Simulation summary

orthorhombic Sr2Ni4Mg3Zn3 (space group Cmmm) by DFT-r2SCAN (remark: doubtful: the cell and its end members may not have kept one structure) => mixing enthalpy with respect to P6/mmm SrNi2Zn3 and P6/mmm SrNi2Mg3 12.80 meV/atom